Simulation summary

| Crystal | System | Method | Remark | log10 k∞ (s⁻¹), upper bound, 200 °C | log10 k∞ (s⁻¹), upper bound, 300 °C | log10 k∞ (s⁻¹), upper bound, 400 °C |
|---|---|---|---|---|---|---|
| gas-phase reaction SiH3(OCH2CF3) → SiH3 + OCH2CF3 | - | a collision-limit estimate on ωB97M-V//PBE0-D3(BJ) | not checked against measurements | -32.5 | -23.5 | -17.2 |
| gas-phase reaction MgEtCl → MgCl + Et | - | a collision-limit estimate on r2SCAN-D4//PBE0-D3(BJ) | not checked against measurements | -4.5 | -0.5 | 2.2 |
| gas-phase reaction [SiMe2]2 → 2 SiMe2 | - | a collision-limit estimate on ωB97M-V//PBE0-D3(BJ) | not checked against measurements | -3.0 | 0.9 | 3.6 |
| gas-phase reaction Cu(acac)(N2) → Cu(acac) + N2 | acac: acetylacetonato | a collision-limit estimate on ωB97M(2)//PBE0-D3(BJ) | not checked against measurements | 7.4 | 9.0 | 10.2 |